Pt2Co5Ni3 (space group P3m1), at 20 GPa
functional: r2SCAN
magnetic moment: 1.17 μB/atom

rhombohedral YFeO3 (space group R-3c, no. 167)
functional: HSE06
magnetic moment: 1.00 μB/atom

MnTiSb2 (space group P-3m1)
functional: TASK
magnetic moment: 1.20 μB/atom

monoclinic Co3PdNi4 (space group C2/m, no. 12), (100) biaxial strain, ε = -1%
functional: r2SCAN
magnetic moment: 1.09 μB/atom

monoclinic MnF3 (space group C2/c, no. 15), collinear uudd ordering
functional: PBEsol
magnetic moment: 0.00 μB/atom

V2Sn3Se10 (space group P-3m1), at 2 GPa
functional: r2SCAN
magnetic moment: 0.15 μB/atom

orthorhombic Fe6Co2Pt3Ni (space group Amm2, no. 38), (100) biaxial strain, ε = +2.25%
functional: WC
magnetic moment: 1.80 μB/atom

monoclinic Y5Mo2O12 (space group C2/m, no. 12)
functional: rMS-RPBEl
magnetic moment: 0.05 μB/atom

tetragonal PdCoPt2 (space group P4/mmm, no. 123)
functional: WC
magnetic moment: 0.72 μB/atom

trigonal Cr4TiSe8 (space group P-3m1, no. 164)
functional: r2SCAN
magnetic moment: 0.88 μB/atom

monoclinic Ti2ZrMoS8 (space group P2/m, no. 10)
functional: rVV10
magnetic moment: 0.07 μB/atom

tetragonal TiTe3 (space group P4/mmm, no. 123), (110) biaxial strain, ε = +2%
functional: vdW-DF2
magnetic moment: 0.48 μB/atom

IrCo2Ni2 (space group C2/m)
functional: PBEsol
magnetic moment: 0.92 μB/atom

Ba3Ta2CrO9 (space group P-3m1), -1% uniaxial strain along [0001]
functional: r2SCAN+rVV10
magnetic moment: 0.13 μB/atom

cubic WCo4Pt (space group F-43m, no. 216)
functional: HSE06
magnetic moment: 0.96 μB/atom

gamma′-TiCo3
functional: r2SCAN
remark: doubtful
magnetic moment: 0.70 μB/atom

orthorhombic WCrNi6 (space group Pmm2, no. 25)
functional: PBEsol
magnetic moment: 0.00 μB/atom

trigonal SrFeCr2O8 (space group P-3m1, no. 164), uniaxial [11-20] strain of +1%
functional: LDA
magnetic moment: 0.33 μB/atom

tetragonal Ni9AuSi2 (space group P4/mmm, no. 123)
functional: PBEsol
magnetic moment: 0.10 μB/atom

cubic MnIr2Sn (space group Fm-3m, no. 225)
functional: r2SCAN
magnetic moment: 1.25 μB/atom

PtFe2CoNi (space group P4mm)
functional: HISS
magnetic moment: 1.87 μB/atom

PdNi2 (space group C2/m), on the lattice of CoNi2
functional: PBEsol
magnetic moment: 0.53 μB/atom

tetragonal PbVO2H (space group P4/mmm, no. 123)
functional: GAM
magnetic moment: 0.00 μB/atom

C14H16Cu2N8S4 (space group P-1), at 1.5 GPa
functional: MN15
magnetic moment: 0.05 μB/atom

Mn2Mo3Pt2Ni3 (space group P4/mmm), +2% biaxial strain in the (110) plane
functional: vdW-DF-cx
magnetic moment: 0.74 μB/atom

orthorhombic NdNi4Cu (space group Cmmm, no. 65), (001) biaxial strain, ε = +1.5%
functional: vdW-DF2
remark: doubtful
magnetic moment: 0.50 μB/atom

orthorhombic Co5Ni (space group Cmmm, no. 65), uniaxial [100] strain of -0.8%
functional: r2SCAN+rVV10
magnetic moment: 1.66 μB/atom

tetragonal ordered TiMnIrGa0.5Al0.5 (space group P-4m2, no. 115)
functional: BLYP
magnetic moment: 0.23 μB/atom

trigonal TaTi2O6 (space group P312, no. 149)
functional: LDA
magnetic moment: 0.06 μB/atom

rhombohedral PtV2Ge4 (space group R-3m, no. 166), cell parameters taken from PtNi2Ge4
functional: HISS
magnetic moment: 0.64 μB/atom

Hf4CrN4 (space group I4/m), on the lattice of Hf4TiN4
functional: BLYP
magnetic moment: 0.08 μB/atom

cubic Cs2LiRuC6N6 (space group Fm-3m, no. 225)
functional: HSE12
magnetic moment: 0.06 μB/atom